{"compound": "low-density a-InGaZnO4 model with ρ = 5.24 g·cm⁻³", "system": "In atom (bonded to 5 O and 1 H; to 6 O without the defect; 2.25 Å from the defect) at an O vacancy holding two H (charge 0; as two H on metals; the missing O was bonded to 2 In and 1 Ga; nearest metals Ga at 1.8 Å, In at 2.3 Å, In at 2.4 Å, Ga at 3.2 Å and Ga at 3.4 Å)", "method": "r2SCAN", "remark": "such values missed their lab check, which had only other elements; a learned potential made the glass", "¹¹⁵In C_Q [MHz]": -129, "electric field gradient asymmetry parameter": 0.61}